Simulation summary

H_ad–Ni_Mo complex, free-standing 2H-phase MoS<sub>2</sub> single layer by HSE06 (remark: a hybrid suits the metal reservoir poorly; not checked against measurements) => formation energy when neutral (from fcc Ni, H2 gas and bcc Mo) 4.31 eV
InSe (monolayer, freestanding) with NO in place of one selenium atom by rev-vdW-DF2 (remark: not checked against measurements) => formation energy when neutral (from N2 gas, O2 gas and solid Se) 1.02 eV